monoclinic HfO2 (P21/c), point defect Nb_{Hf}, in its lowest form at each charge by r²SCAN (remark: the supercell may bias an open shell's anisotropy; not checked against measurements) => lowest principal value of the force dipole tensor at defect charge q = -1, Fermi level at the top of the valence band (positive when it dilates the crystal) -0.1 eV, P2 (principal elastic dipole components ordered P1 ≤ P2 ≤ P3, positive = expansive), q = -1, EF = E_VBM 1.4 eV, largest principal value of the elastic dipole tensor in charge state -1 with the Fermi level at the VBM (positive for lattice expansion) 6.5 eV
Si, Al_{Si}-Se_{Si}, in its lowest form at each charge by DD-r2SCAN => P_min (q = 0), lowest principal value of the elastic dipole tensor Pij (P > 0 for expansion) 1.8 eV, intermediate principal elastic dipole component, charge 0 (sign convention: positive = expansive) 7.2 eV, largest principal value of the elastic dipole tensor in charge state 0 (positive for lattice expansion) 7.2 eV
corundum (Al2O3), C_{Al}-Va_{Al}, in its lowest form at each charge by DD-r2SCAN (remark: not checked against measurements) => lowest principal value of the force dipole tensor at defect charge q = -2, Fermi level at the top of the valence band (positive when it dilates the crystal) 8.5 eV, P2 (principal elastic dipole components ordered P1 ≤ P2 ≤ P3, positive = expansive), q = -2, EF = E_VBM 10.7 eV, largest principal value of the elastic dipole tensor in charge state -2 with the Fermi level at the VBM (positive for lattice expansion) 10.7 eV
AlN, Sc_{Al}-H_{i}, in its lowest form at each charge by DD-r2SCAN (remark: not checked against measurements) => lowest principal value of the force dipole tensor at defect charge q = -1, Fermi level at the top of the valence band (positive when it dilates the crystal) 8.8 eV, P2 (principal elastic dipole components ordered P1 ≤ P2 ≤ P3, positive = expansive), q = -1, EF = E_VBM 16.9 eV, largest principal value of the elastic dipole tensor in charge state -1 with the Fermi level at the VBM (positive for lattice expansion) 19.9 eV
hafnon (HfSiO4), N_{O}-Va_{O}, in its lowest form at each charge by DD-r2SCAN (remark: the supercell may bias an open shell's anisotropy; not checked against measurements) => lowest principal value of the force dipole tensor at defect charge q = +2, Fermi level at the top of the valence band (positive when it dilates the crystal) -4.2 eV, P2 (principal elastic dipole components ordered P1 ≤ P2 ≤ P3, positive = expansive), q = +2, EF = E_VBM 4.3 eV, largest principal value of the elastic dipole tensor in charge state +2 with the Fermi level at the VBM (positive for lattice expansion) 19.9 eV
Ge, In_{Ge}-Li_{i}, in its lowest form at each charge by HSE => P_min (q = 0), lowest principal value of the elastic dipole tensor Pij (P > 0 for expansion) 7.2 eV, intermediate principal elastic dipole component, charge 0 (sign convention: positive = expansive) 7.2 eV, largest principal value of the elastic dipole tensor in charge state 0 (positive for lattice expansion) 9.3 eV
α-quartz SiO2 (P3221), C_{Si}-Li_{i}, in its lowest form at each charge by r²SCAN (remark: not checked against measurements) => lowest principal value of the force dipole tensor at defect charge q = +1, Fermi level at the top of the valence band (positive when it dilates the crystal) -9.5 eV, P2 (principal elastic dipole components ordered P1 ≤ P2 ≤ P3, positive = expansive), q = +1, EF = E_VBM -5.7 eV, largest principal value of the elastic dipole tensor in charge state +1 with the Fermi level at the VBM (positive for lattice expansion) -2.9 eV
4H-SiC, F_{C}-Ge_{Si}, in its lowest form at each charge by HSE (remark: not checked against measurements) => lowest principal value of the force dipole tensor at defect charge q = +1, Fermi level at the top of the valence band (positive when it dilates the crystal) -1.6 eV, P2 (principal elastic dipole components ordered P1 ≤ P2 ≤ P3, positive = expansive), q = +1, EF = E_VBM 9.4 eV, largest principal value of the elastic dipole tensor in charge state +1 with the Fermi level at the VBM (positive for lattice expansion) 20.8 eV